DFT results

| compound | case | functional | remark | initial-state Ga 1s binding-energy shift (relative to its element's mean in the defect-free film) [eV] | initial-state Ga 1s binding-energy shift (relative to the same atom without the defect) [eV] |
|---|---|---|---|---|---|
| a-Ga-Zn-O (cation ratio Ga:Zn = 5:1) | Ga atom (bonded to 5 O; 2.77 Å from the defect) at an O vacancy (charge 0; the missing O was bonded to 3 Ga; nearest metals Ga at 1.5 Å, Ga at 1.6 Å, Ga at 2.8 Å, Ga at 3.1 Å and Ga at 3.7 Å) | r²SCAN | not checked against measurements; a learned potential made the glass; with the core hole its sign may differ | 0.54 | 0.22 |